the gas-phase dissociative ionization e⁻ + ZnH(SMe) → ZnH + SMe⁺ + 2 e⁻ by B2GP-PLYP-D3(BJ)//ωB97X-D3(BJ) (remark: not checked against measurements) → thermochemical threshold at 0 K 12.46 eV
NbAu2 (P6/mmm) by PBEsol (remark: not checked against measurements; the lattice has imaginary phonons at 295 K in one or more functionals) → Fermi surface area (both spin channels included) 18.6 Å⁻², average carrier speed at the Fermi level 7.47 ×10⁵ m/s, N(EF) 0.290 states/(eV atom)